Crystal & Functional & Depth of the first electron [eV] & Optical depth of the first electron [eV] & Correlation energy U [eV] & Binding energy [eV] \\
\hline
defect complex of a threefold-coordinated vacancy and an adjacent titanium impurity in HfO$_{2}$ at Δμ(O) = −1 eV & HSE06 & 2.48 & 3.53 & 0.724 & 0.527 \\